With revPBE, we obtain for the (111) surface of antifluorite disodium telluride (slab thickness = 8.2 Å) (remark: doubtful: it includes the strain energy of another functional's geometry) a γ_surf of 0.1 J/m².
Calculations on the (0001) surface of beta-trisilicon tetranitride (slab thickness = 7.3 Å) with PBE+D3(BJ) (remark: doubtful: it includes the strain energy of another functional's geometry) yield a γ_surf of 3.1 J/m². Experimentally, Si3N4 (phase not stated) has a mean surface energy of 1.8 J/m² (powder, clean, not oxidised).
With PBEsol, we obtain for the (001) surface of rock-salt ScN in Fm-3m (6.8 Å film) (remark: doubtful: it includes the strain energy of another functional's geometry) a γ_surf of 1.4 J/m².
Calculations on the (100) surface of WIrO4 in Cmmm (slab thickness = 9.9 Å) with BLYP (remark: doubtful: it includes the strain energy of another functional's geometry) yield a γ_surf of 1.5 J/m².
With vdW-DF-C09, we obtain for the (010) surface of WRuO4 in Cmmm (3.4 Å film) (remark: doubtful: it includes the strain energy of another functional's geometry) a γ_surf of 1.2 J/m².
With PBE, we obtain for the (010) surface of W3MoSi8 in Immm (slab thickness = 3.9 Å) a γ_surf of 2.3 J/m².
Calculations on the (100) surface of MoP2 (molybdenum diphosphide) in C2/m (slab thickness = 3.7 Å) with PBE yield a γ_surf of 1.4 J/m².
Calculations on the (110) surface of TiVSi4 in F222 (slab thickness = 8.1 Å) with optB86b-vdW (remark: doubtful: it includes the strain energy of another functional's geometry) yield a γ_surf of 2.6 J/m².
Calculations on the (100) surface of PtPdGeSi in Pmn21 (slab thickness = 5.4 Å) with PBE yield a γ_surf of 1.2 J/m².
With PET-MAD-S 1.6 (machine-learned potential), we obtain for the (110) surface of cubic thallium monoiodide (slab thickness = 14.9 Å) a γ_surf of 0.1 J/m².
With PBEsol, we obtain for the (11-20) surface of SnCSi6 in R3m (slab thickness = 11.3 Å) (remark: doubtful: it includes the strain energy of another functional's geometry) a γ_surf of 0.9 J/m².
With PBE, we obtain for the (11-20) surface of Mg2SSe in R3m (slab thickness = 8.3 Å) a γ_surf of 0.5 J/m².
Calculations on the (001) surface of rock-salt vanadium(IV) carbide in Fm-3m (slab thickness = 4.1 Å) with LDA (remark: doubtful: it includes the strain energy of another functional's geometry) yield a γ_surf of 1.9 J/m². Measurements on VC (Fm-3m) find a mean surface energy of 1.35 J/m².
With PBE, we obtain for the (10-10) surface of wurtzite GaSb in P63mc (11.4 Å film) a γ_surf of 0.4 J/m².
Calculations on the (11-20) surface of Y2ScGaN4 in R3m (slab thickness = 8.2 Å) with PBEsol yield a γ_surf of 2.1 J/m².
With SevenNet-l3i5 (machine-learned potential), we obtain for the (001) surface of GeO2 (germanium(IV) oxide) in P43212 (slab thickness = 5.5 Å) a γ_surf of 1.4 J/m².
Calculations on the (11-20) surface of NaBa3N in P63/mmc (slab thickness = 12.5 Å) with r2SCAN+D3(BJ) (remark: doubtful: it includes the strain energy of another functional's geometry) yield a γ_surf of 0.3 J/m².
With PBEsol, we obtain for the (100) surface of In2O3 (diindium trioxide) in C2/m (slab thickness = 11.6 Å) a γ_surf of 0.9 J/m².
Calculations on the (11-20) surface of wurtzite MgO in P63mc (6.6 Å film) with MACE-MPA-0+D3(BJ) (machine-learned potential) yield a γ_surf of 1.7 J/m². Measurements on MgO (Fm-3m) find a mean surface energy of 1.2 J/m² (298 K).
With LDA, we obtain for the (100) surface of In2AlAs2Sb in Imm2 (4.4 Å film) (remark: doubtful: it includes the strain energy of another functional's geometry) a γ_surf of 0.6 J/m².
With revPBE, we obtain for the (10-10) surface of wurtzite InP in P63mc (14.6 Å film) (remark: doubtful: it includes the strain energy of another functional's geometry) a γ_surf of 0.4 J/m². In experiments on InP (F-43m), the surface energy is 0.86 J/m² (single crystal, (110) face, indentation bend fracture).
With PBE, we obtain for the (101) surface of beta-Sn in I41/amd (22.7 Å film) a γ_surf of 0.4 J/m². When Sn (I41/amd) is measured, the mean surface energy is 0.685 J/m² (solid-vapour, at the melting point).
With PBEsol, we obtain for the (001) surface of karrooite (magnesium dititanate) (slab thickness = 15.0 Å) a γ_surf of 1.3 J/m².
Calculations on the (11-20) surface of Y2ScInN4 in R-3m (slab thickness = 6.7 Å) with PBEsol yield a γ_surf of 2.1 J/m².